Crystal; Space group; Case; Functional; Result
ordered Hf0.5Ti0.5SSe; Pm; -; PBE+D3(BJ); mean interlayer distance 5.824 angstrom
SiSSe; P1; P substituting for Se (site 1 of 4), 8.33% P; PBEsol; "computed largest gap near EF 1.666 eV; computed HOMO-LUMO energy gap ΔEHL 0.482 eV"